Crystal	Symmetry	Method	Polycrystalline transverse sound velocity [km s⁻¹]	θ<sub>D</sub>^el [K]
Cu6Ag2Ge	Imm2	SevenNet-0 (machine-learned potential)	1.733	243.1